First-principles data

An O atom (neighbours Ga at 1.89 Å (which has 4 O), Ga at 1.91 Å (5 O), Zn at 2.04 Å (4 O), In at 2.42 Å (5 O)) in underdense amorphous InGaZnO<sub>4</sub> of density 5.24 g/cm³ (quenched structure 2, no defects, broadening of 1 eV, energy axis shifted so the ZnO peak matches experiment) was studied in LAK with a full core hole on r2SCAN geometries (remark: not checked against measurements; a learned potential made the glass), where its O K-edge σ<sub>abs</sub> at peak 1 of 2 equals 1.34 Mb and its σ<sub>abs</sub> at O K-edge peak 2 of 2 equals 0.53 Mb.